Simulation summary

PBEsol on r2SCAN geometries predicts that the Zr_Ni defect in Ni2Al3 [P-3m1] (element-rich limits at μ_i = μ_i(pure element) or where a vacancy formation energy reaches zero, other compounds neglected) (remark: not checked against measurements) has a solution energy (Ni-rich, Zr from bulk Zr) of 2.67 eV and a solution energy (Al-rich, Zr from bulk Zr) of 1.12 eV.

r2SCAN+rVV10 on rescaled r2SCAN geometries predicts that the bound P–vacancy pair, with the vacancy on the Si site, in Ni3Si (trinickel silicide) [Pm-3m] (phosphorus absorbed from gaseous P2 at a site bordered by 12 Ni, counting the cost of creating the vacancy by moving one Si to its elemental phase) (remark: not checked against measurements) has a solution energy (without zero-point energy) of -0.48 eV and a solution energy (with zero-point energy from r2SCAN) of -0.47 eV.

HSE06 on r2SCAN geometries gives a single Ir atom inserted into an amorphous SiCN:H network with 21 at.% H (q = +2, E_F = E_g/2 above the VBM, average of the lowest-energy sites of all cells) (remark: not checked against measurements; the glass is a bond-switching model; the guest binds to a flaw of the glass in some cells; the glass settled further in some cells; an electronic state is unsure) a solution energy (against a free Ir atom) of -5.11 eV.

RPBE on r2SCAN geometries gives vanadium substituting for titanium in TiSi (titanium monosilicide) [Pnma] (element-rich limits at μ_i = μ_i(pure element) or where a vacancy formation energy reaches zero, other compounds neglected) (remark: not checked against measurements) a solution energy (Ti-rich, V from bulk V) of 0.80 eV and a solution energy (Si-rich, V from bulk V) of -0.68 eV.